Calculated properties

crystal & space group & case & functional & remark & result \\
\hline
VFeCo4Ga2 & R-3m & - & r²SCAN, with a core hole & - & mean Co 2p3/2 core-level binding energy from core-hole calculations 778.48 eV; span of 2p3/2 XPS binding energies over all cobalt sites 0.06 eV \\
ordered Mg$_{0.25}$Zn$_{0.75}$Se & P$\bar{4}$3m & - & r²SCAN+rVV10 & - & shear elastic modulus 25 GPa; Young's modulus (Y) 67 GPa \\
Ni2Mn3O8 & P63mc & - & r²SCAN+U+rVV10 & - & ρ 5.23 g/cc; formation energy ΔE$_{cp}$ relative to the most competing phases 64 meV/atom \\
ilmenite-type MgMnO$_{3}$ & - & start: r²SCAN & G0W0@r²SCAN & - & fundamental gap from single-shot GW on top of r²SCAN 3.70 eV; minimum direct quasiparticle gap within a single spin channel (G_0W_0, r²SCAN starting point) 3.82 eV; spin splitting of the conduction band edge (r2SCAN+G0W0) 0.09 eV; spin splitting ΔE$_{VBM}$ (G₀W₀/r²SCAN) 0.79 eV \\
Ba$_{2}$Sn$_{3}$O$_{8}$ & C2/m & - & r²SCANh & - & E$_{f}$ -2.27 eV atom⁻¹ \\
Mn$_{2}$TiO$_{4}$ & Pnma & - & r²SCAN+U & - & theoretical energy band gap 2.78 eV \\
Hf$_{3}$InO & Cmcm & - & r2SCAN & - & plasma frequency anisotropy ω$_{p}$,mid/ω$_{p}$,max along the principal axes 0.62; solar absorptance α$_{s}$ (flat surface) 46 %; luminous transmittance in daylight (200 nm film) 0.00 %; −Re(ε)/Im(ε) at a wavelength of 555 nm 0.00; reflectance at 555 nm 47 %; polarised reflectance contrast ΔR at 555 nm 7 points \\
HoRuSi & Pnma & - & r²SCAN, for the best-conducting or the mean polarisation & above a zero of ε1 at 1.07 eV that is too damped to count & energy of the first plasmon for the polarisation of highest conductivity or averaged over polarisations 17.74 eV \\
chalcopyrite AgGaSe2 & I-42d & - & r2SCAN & - & max. principal κ$_{L}$ (300 K, BTE, r2SCAN) 0.85 W/(m·K); increase in κ$_{L}$ from natural abundance to isotopically pure at 300 K in r2SCAN 0.83 % \\
LaPtIn & P-62m & - & r²SCAN, with independent particles & - & film extinction coefficient at 193 nm 1.97; n$_{film}$(193 nm) 1.05; thickness needed to block 193 nm light to OD 3 57 nm \\
Fe$_{2}$Co$_{3}$Ga & P$\bar{3}$m1 & (10$\bar{1}$3) surface & r2SCAN & - & E$_{surf}$ 2.50 J/m² \\
Be4Te3Se & P-43m & (211) surface & r²SCAN+rVV10 & - & E$_{surf}$ 0.82 J/m² \\
BiInTe & Pbam & - & G0W0@r²SCAN (with r²SCAN's spin-orbit coupling added) & - & theoretical E$_{g}$^dir (G0W0+SOC) 0.36 eV; smallest vertical gap minus band gap by single-shot GW including spin-orbit effects 0.01 eV \\
ordered Hg$_{0.4}$Cd$_{0.4}$Zn$_{0.2}$Te & I$\bar{4}$m2 & - & r2SCAN & - & clamped-ion permittivity ε$_{∞}$ computed with the r2SCAN functional 10.16 \\
GdAlO$_{3}$ perovskite & - & (121) surface & r2SCAN & - & valence band maximum below the vacuum level 6.63 eV \\
HfGeO$_{4}$ & I4$_{1}$/amd & - & r2SCAN & - & ρ 7.52 g/cc; formation energy ΔE$_{cp}$ relative to the most competing phases 20 meV/atom; energy of cohesion 6.41 eV atom⁻¹ \\